Calculated properties

We ran r2SCAN on HSE06 geometries on a calcium substitutional on aluminum neighboring a carbon substitutional on oxygen in alpha-Al₂O₃ (charge 0, spin 1/2, about C1 symmetry, nucleus: Al with 5 O at 1.77 to 2.20 Å and 1 C at 1.94 Å, 1.94 Å from the atom with the most spin) (remark: this charge is never the stable one) and found that its aluminum-27 nuclear quadrupole coupling eQV_zz/h is -8.65 MHz and its integrated spin magnetization in the atom's Voronoi volume is 0.042 electrons.
We ran PBEsol on HSE06 geometries on Ge on Al's site next to Y on Al's site in wurtzite AlN (space group P63mc) (charge 0, spin 1/2, about C1 symmetry, nucleus: Al with 4 N at 1.87 to 1.90 Å, 3.17 Å from the atom with the most spin) (remark: this charge is never the stable one) and found that its aluminum-27 nuclear quadrupole coupling eQV_zz/h is -1.96 MHz and its integrated spin magnetization in the atom's Voronoi volume is 0.012 electrons.